{"compound": "Ba2RhIr", "space_group": "R3m, #160", "method": "r2SCAN+rVV10", "resistivity × MFP, worst axis [×10⁻¹⁶ Ω m²]": 145, "transport spin polarization Pt [%]": 17}
{"compound": "V3W2", "space_group": "C2/m", "method": "r²SCAN", "reflection dip wavelength λ_dip [nm]": 410, "reflectivity at the dip wavelength [%]": 52}
{"compound": "La2Ni3PtAs4", "space_group": "P-4m2, #115", "method": "r²SCAN", "occupation n_5d per La atom": 2.3, "occupation n_4f per La atom": 0.2, "occupied La 4f band center relative to the Fermi level [eV]": -2.10, "occupation n_3d per Ni atom": 8.9, "occupied Ni 3d band center relative to the Fermi level [eV]": -2.10, "occupation n_5d per Pt atom": 8.9}
{"compound": "Ag2SiP2", "space_group": "I-42d", "method": "r²SCAN", "mean Ag Bader volume [Å3]": 19.4, "mean Si Bader volume [Å3]": 8.3, "mean P Bader volume [Å3]": 22.3}